Simulation summary

compound; space group; case; theory; volume that one added H atom takes up [Å³]; change of the cell's net moment with one H atom added [μB]
In4As3P; Pmm2; interstitial H; r²SCAN+rVV10; 20.2; 0.00